{"compound": "HBr adsorbed on clean Ge(100)-p(2×2) with tilted dimers, 1.6 molecules nm⁻²", "system": "reaction HBr(g) → HBr(surface, split or whole), A = 1.28 nm² per surface cell", "method": "rev-vdW-DF2//r2SCAN+rVV10", "remark": "r2SCAN+rVV10 missed its lab check on metals", "mean differential reaction energy over the range from zero to this coverage [eV]": -1.77, "avg. reaction energy, initial coverage 0.8 nm⁻², final coverage as stated [eV]": -1.77}
{"compound": "OH-terminated a-SiO2 (rearranged) after substitution of F for 4.1 OH per nm²", "system": "reaction OH(surface) + HF(g) → F(surface) + H2O(g), A = 1.45 nm² per surface cell", "method": "RPA@PBEsol//r2SCAN+rVV10", "remark": "not checked against measurements; a rebuilt layer, which a real surface needn't reach; one patch of a glass that a learned potential made", "mean differential reaction energy over the range from zero to this coverage [eV]": -0.34}
{"compound": "hydroxylated monoclinic HfO2(-111) surface bearing 2.3 terminal OH/nm² and 2.3 bridging OH/nm², after 0.8 OH/nm² were substituted by Cl", "system": "reaction OH(surface) + HCl(g) → Cl(surface) + H2O(g), A = 1.31 nm² per surface cell", "method": "r2SCAN+rVV10", "remark": "not checked against measurements", "mean differential reaction energy over the range from zero to this coverage [eV]": -0.56}
{"compound": "N adsorbed on clean Al(110), coverage 2.2 nm⁻²", "system": "reaction N(g) → N(surface), A = 0.90 nm² per surface cell", "method": "RPBE//r2SCAN+rVV10", "remark": "r2SCAN+rVV10 missed its lab check; a rebuilt layer, which a real surface needn't reach", "mean differential reaction energy over the range from zero to this coverage [eV]": -5.88}
{"compound": "β-Si3N4(0001) (6.0 NH2 nm⁻², 6.0 NH nm⁻²) covered with 1.3 nm⁻² of adsorbed HCl", "system": "reaction HCl(g) → HCl(surface, split or whole), A = 1.50 nm² per surface cell", "method": "RPBE//r2SCAN+rVV10", "remark": "not checked against measurements", "mean differential reaction energy over the range from zero to this coverage [eV]": -0.59, "avg. reaction energy, initial coverage 0.7 nm⁻², final coverage as stated [eV]": -0.71}
{"compound": "O adsorbed on clean Cu(111), coverage 6.1 nm⁻²", "system": "reaction 1/2 O2(g) → O(surface), A = 0.66 nm² per surface cell", "method": "RPBE//r2SCAN+rVV10", "remark": "r2SCAN+rVV10 missed its lab check", "mean differential reaction energy over the range from zero to this coverage [eV]": -1.08, "avg. reaction energy, initial coverage 4.6 nm⁻², final coverage as stated [eV]": -0.78}
{"compound": "reconstruction of the F-bearing fluorinated (10-10) face of hexagonal wurtzite ZnO, with 4.5 O removed per nm² and 2 F put in place of each", "system": "reaction O(surface) + F2(g) → 2 F(surface) + 1/2 O2(g), A = 1.34 nm² per surface cell", "method": "HSE06//r2SCAN+rVV10", "remark": "not checked against measurements; a rebuilt layer, which a real surface needn't reach", "mean differential reaction energy over the range from zero to this coverage [eV]": -4.32}
{"compound": "initially bare NiAl(110), after adsorbing 26.0 F per nm²", "system": "reaction F(g) → F(surface), 0.92 nm² cell", "method": "RPBE//r2SCAN+rVV10", "remark": "r2SCAN+rVV10 missed its lab check; a rebuilt layer, which a real surface needn't reach", "mean differential reaction energy over the range from zero to this coverage [eV]": -4.84}
{"compound": "initially bare anatase TiO2(101), after adsorbing 1.7 HF per nm²", "system": "reaction HF(g) → HF(surface, split or whole), 1.16 nm² cell", "method": "RPBE//r2SCAN+rVV10", "remark": "not checked against measurements", "mean differential reaction energy over the range from zero to this coverage [eV]": -0.73, "avg. reaction energy, initial coverage 0.9 nm⁻², final coverage as stated [eV]": -0.76}
{"compound": "Si0.5Ge0.5(100)-(2×1), with one Cl on each dimer atom, after adsorbing 3.3 O per nm²", "system": "reaction H2O(g) → O(surface) + H2(g), 1.23 nm² cell", "method": "RPBE//r2SCAN+rVV10", "remark": "r2SCAN+rVV10 missed its lab check on metals; a rebuilt layer, which a real surface needn't reach; one random arrangement of the alloy", "mean differential reaction energy over the range from zero to this coverage [eV]": -0.74}
{"compound": "N adsorbed on clean Mo(110), coverage 7.2 nm⁻²", "system": "reaction NH3(g) → N(surface) + 3/2 H2(g), A = 0.84 nm² per surface cell", "method": "r2SCAN+rVV10", "remark": "this method missed its lab check", "mean differential reaction energy over the range from zero to this coverage [eV]": -0.92}
{"compound": "initially bare CoSi2(111), ending in a Si-Co-Si trilayer, after adsorbing 16.4 H per nm²", "system": "reaction 1/2 H2(g) → H(surface), A = 1.10 nm² per surface cell", "method": "RPBE//r2SCAN+rVV10", "remark": "not checked against measurements", "mean differential reaction energy over the range from zero to this coverage [eV]": -0.12, "avg. reaction energy, initial coverage 12.8 nm⁻², final coverage as stated [eV]": 0.19}
{"compound": "Br-substituted AlN(0001) (3.0 NH2 replaced per nm², top Al initially 75% NH2-capped and 25% NH3-capped)", "system": "reaction NH2(surface) + 1/2 Br2(g) → Br(surface) + 1/2 N2(g) + H2(g), A = 1.00 nm² per surface cell", "method": "r2SCAN+rVV10", "remark": "not checked against measurements; a rebuilt layer, which a real surface needn't reach; the polar slab has an unscreened field", "mean differential reaction energy over the range from zero to this coverage [eV]": -0.40}
{"compound": "Si(111), with one H on each top Si atom, after replacing 2.6 H per nm² by F", "system": "reaction H(surface) + HF(g) → F(surface) + H2(g), 1.15 nm² cell", "method": "r2SCAN+rVV10", "remark": "this method missed its lab check on metals", "mean differential reaction energy over the range from zero to this coverage [eV]": -1.02, "avg. reaction energy, initial coverage 0.9 nm⁻², final coverage as stated [eV]": -1.01}
{"compound": "F-containing a-Al2O3 after O → 2 F exchange at 5.4 O/nm² (rearranged structure)", "system": "reaction O(surface) + 2 HF(g) → 2 F(surface) + H2O(g), A = 1.11 nm² per surface cell", "method": "r2SCAN+rVV10", "remark": "not checked against measurements; a rebuilt layer, which a real surface needn't reach; one patch of a glass that a learned potential made", "mean differential reaction energy over the range from zero to this coverage [eV]": -1.59, "avg. reaction energy, initial coverage 3.6 nm⁻², final coverage as stated [eV]": -1.53}
{"compound": "rearranged fluorinated m-ZrO2(-111) with surface F, after HF adsorption to a coverage of 6.0 nm⁻²", "system": "reaction HF(g) → HF(surface, split or whole), A = 1.33 nm² per surface cell", "method": "r2SCAN+rVV10", "remark": "not checked against measurements; a rebuilt layer, which a real surface needn't reach", "mean differential reaction energy over the range from zero to this coverage [eV]": -1.13, "avg. reaction energy, initial coverage 4.5 nm⁻², final coverage as stated [eV]": -1.31}